Computed values

PBEsol predicts that the (001) surface of NiH [Fm-3m] (7.4 Å film) has a vacuum work function of 4.99 eV.
WC predicts that a (110) slab of TaNbC₂ [P4/mmm] (4.4 Å film) has a vacuum work function of 3.41 eV.
PBE predicts that a (101) slab of PtAu [P4/mmm] (9.1 Å film) has a vacuum work function of 5.18 eV.
PBE predicts that the (11-20) surface of Hf4C3N [R-3m] (8.2 Å film) has a vacuum work function of 3.53 eV.
PBE gives a (010) slab of TiNbS₄ [Cmmm] (8.4 Å film) a vacuum work function of 5.22 eV.
LDA gives the (110) surface of Sn [Fm-3m] (8.5 Å film) a vacuum work function of 4.13 eV. Measurements on Sn (I41/amd) find a work function of 4.3 eV (clean surface).
PBE+D3(BJ) gives a (100) slab of SrCu₂Sb₂ [P4/nmm] (11.5 Å film) a vacuum work function of 3.90 eV.
LDA gives the (100) surface of ZrGe [Pnma] (10.5 Å film) a vacuum work function of 3.06 eV.
PBE gives a (010) slab of Ni₂GeSi [Pmn2₁] (5.3 Å film) a vacuum work function of 4.68 eV.
r2SCAN+rVV10 predicts that a (110) slab of Heusler VMn₂Al (6.2 Å film) (remark: doubtful) has a vacuum work function of 4.93 eV.
rev-vdW-DF2 predicts that an isolated sheet of HfTiTe₄ has a vacuum work function of 4.89 eV.
PBE+D3(BJ) predicts that a (100) slab of Ba₃Al₂Si₂ [Immm] (10.6 Å film) has a vacuum work function of 2.95 eV.